{"formula": "LiRhSe2", "sg": "P-3m1", "case": "(10-10)-oriented surface, 16.3 Å film", "xc": "MS2", "EA [eV]": 5.06}
{"formula": "InTaO3", "sg": "C2/m", "case": "(110) surface, 12.5 Å film", "xc": "HSE", "calculated bandgap [eV]": 2.39}